First-principles data

bare Rh(111), band of the bend of CH bonded to two C and Co (mixed with the skeletal bend at CH bonded to two C and Co; the 6th highest in wavenumber of 6 such; 5 modes per cell) at the reacting site after the step CoCp(CO)2 → Co(C5H5)(CO)* + CO*, 1.0 nm² cell
functional: DFT-PBEsol
remark: not checked against measurements; the product may have lower forms
surface-normal component of the infrared intensity per cell: 28 km/mol

NbB2 (#191), tantalum hopping between interstitial positions
functional: PBEsol on r²SCAN geometries
remark: not checked against measurements
barrier to migration parallel to the (001) plane: 1.16 eV
upper bound on the 3D migration barrier: 2.09 eV
highest saddle-point energy along the Ta diffusion path relative to bulk Ta: 12.62 eV